First-principles data

We ran MACE-MPA-0 (machine-learned potential) on Zn substituting for Si in ε-FeSi (P213) (1 in 16) and found that its substitution energy is 1.9 eV.